isolated Ni adatom at the B-type step (triangular microfacet) on Pd(111); transition-state theory on PBEsol (remark: the same calculation in r2SCAN+rVV10 missed its lab check on barriers; the prefactor is assumed, and may be tenfold off); kex,down per path (T = 25 °C): 2.5e+08 s⁻¹; kex,down per path (T = 100 °C): 1.6e+09 s⁻¹; kex,down per path (T = 250 °C): 1.3e+10 s⁻¹; kex,down per path (T = 400 °C): 4.4e+10 s⁻¹
single Mo adatom at a square-microfacet (A-type) step on the Al(111) surface; transition-state theory on RPBE with r²SCAN+rVV10's prefactor (remark: the same calculation in r2SCAN+rVV10 missed its lab check on barriers; the adatom is metastable, as it's lower once it enters or rearranges the surface; the prefactor is assumed, and may be tenfold off; only a scale, as the barrier is under 3 kT); kex,down per path (T = 25 °C): 3.3e+12 s⁻¹; kex,down per path (T = 100 °C): 3.4e+12 s⁻¹; kex,down per path (T = 250 °C): 3.5e+12 s⁻¹; kex,down per path (T = 400 °C): 3.5e+12 s⁻¹
a single Zn adatom at a B step (with a triangular microfacet) of Zn(0001); transition-state theory on RPBE with r²SCAN+rVV10's prefactor (remark: the same calculation in r2SCAN+rVV10 missed its lab check on barriers; the prefactor is assumed, and may be tenfold off); kex,down per path (T = 25 °C): 9.4e+08 s⁻¹; kex,down per path (T = 100 °C): 3.6e+09 s⁻¹; kex,down per path (T = 250 °C): 1.6e+10 s⁻¹
a single Fe adatom at an A step (with a square microfacet) of Pt(111); transition-state theory on r²SCAN+rVV10 with PBEsol's prefactor (remark: this method missed its lab check on barriers; the slab's magnetism may be an artefact; the prefactor is assumed, and may be tenfold off); kex,down per path (T = 25 °C): 5.3e+06 s⁻¹; kex,down per path (T = 100 °C): 7.8e+07 s⁻¹; kex,down per path (T = 250 °C): 1.7e+09 s⁻¹; kex,down per path (T = 400 °C): 9e+09 s⁻¹
single Fe adatom at a square-microfacet (A-type) step on the Ru(0001) surface; transition-state theory on r²SCAN+rVV10 with PBEsol's prefactor (remark: this method missed its lab check on barriers; the slab's magnetism may be an artefact; the prefactor is assumed, and may be tenfold off); kex,down per path (T = 25 °C): 27 s⁻¹; kex,down per path (T = 100 °C): 4500 s⁻¹; kex,down per path (T = 250 °C): 1.5e+06 s⁻¹; kex,down per path (T = 400 °C): 3.8e+07 s⁻¹
a single Mo adatom at a B step (with a triangular microfacet) of Ag(111); transition-state theory on r²SCAN+rVV10 (remark: this method missed its lab check on barriers; the adatom is metastable, as it's lower once it enters or rearranges the surface; the prefactor is assumed, and may be tenfold off); kex,down per path (T = 25 °C): 1.1e+10 s⁻¹; kex,down per path (T = 100 °C): 2.8e+10 s⁻¹
single Co adatom at a square-microfacet (A-type) step on the Zr(0001) surface; transition-state theory on r²SCAN+rVV10 with PBEsol's prefactor (remark: this method missed its lab check on barriers; functionals disagree on its spin; the slab's magnetism may be an artefact; the prefactor is assumed, and may be tenfold off); kex,down per path (T = 25 °C): 4.1e+08 s⁻¹; kex,down per path (T = 100 °C): 2.5e+09 s⁻¹; kex,down per path (T = 250 °C): 2e+10 s⁻¹; kex,down per path (T = 400 °C): 6.2e+10 s⁻¹